LaFeAl4 [Pmma], Zn substituting for Al (next to 6 Al, 2 Fe and 4 La), 1 in 16
functional: r2SCAN
substitution energy: 0.62 eV

rhombohedral Li5HF4 [#166], Zn(Li) (site 2 of 3), 1/20 substitution
functional: PBEsol
substitution energy: 3.66 eV